First-principles data

Task: estimate the r2SCAN meta-GGA result for Al2S3 in #167.
Answer: rms vibrational amplitude of aluminum along a single axis at T = 298 K 0.081 angstrom and rms vibrational amplitude of sulfur along a single axis at T = 298 K 0.073 angstrom

Q: What does r2SCAN meta-GGA give for Zn4SeS3 in #160?
A: The rms vibrational amplitude of zinc along a single axis at T = 298 K is 0.105 angstrom, the rms vibrational amplitude of selenium along a single axis at T = 298 K is 0.094 angstrom and the rms vibrational amplitude of sulfur along a single axis at T = 298 K is 0.091 angstrom.

Q: What does r²SCAN+U give for Sr2MnO3F in P4/nmm?
A: The rms vibrational amplitude of strontium along a single axis at T = 298 K is 0.078 angstrom, the rms vibrational amplitude of manganese along a single axis at T = 298 K is 0.061 angstrom, the rms vibrational amplitude of oxygen along a single axis at T = 298 K is 0.087 angstrom and the rms vibrational amplitude of fluorine along a single axis at T = 298 K is 0.140 angstrom.

Q: What does r2SCAN meta-GGA give for CaBe2Ge2-type LaNi2As2?
A: The rms vibrational amplitude of lanthanum along a single axis at T = 298 K is 0.075 angstrom, the rms vibrational amplitude of nickel along a single axis at T = 298 K is 0.105 angstrom and the rms vibrational amplitude of arsenic along a single axis at T = 298 K is 0.079 angstrom.

Task: estimate the r²SCAN+U result for CrF3 in #167.
Answer: rms vibrational amplitude of chromium along a single axis at T = 298 K 0.068 angstrom and rms vibrational amplitude of fluorine along a single axis at T = 298 K 0.095 angstrom

Q: What does r²SCAN+U give for InCr2VO6 in R3?
A: The rms vibrational amplitude of indium along a single axis at T = 298 K is 0.062 angstrom, the rms vibrational amplitude of chromium along a single axis at T = 298 K is 0.055 angstrom, the rms vibrational amplitude of vanadium along a single axis at T = 298 K is 0.058 angstrom and the rms vibrational amplitude of oxygen along a single axis at T = 298 K is 0.068 angstrom.

Task: estimate the r²SCAN+U result for NiSbF5 in #2.
Answer: rms vibrational amplitude of nickel along a single axis at T = 298 K 0.098 angstrom, rms vibrational amplitude of antimony along a single axis at T = 298 K 0.114 angstrom and rms vibrational amplitude of fluorine along a single axis at T = 298 K 0.135 angstrom

Task: estimate the r2SCAN meta-GGA result for Cs2Cu3TiF12 in #14.
Answer: rms vibrational amplitude of cesium along a single axis at T = 298 K 0.171 angstrom, rms vibrational amplitude of copper along a single axis at T = 298 K 0.103 angstrom, rms vibrational amplitude of titanium along a single axis at T = 298 K 0.106 angstrom and rms vibrational amplitude of fluorine along a single axis at T = 298 K 0.152 angstrom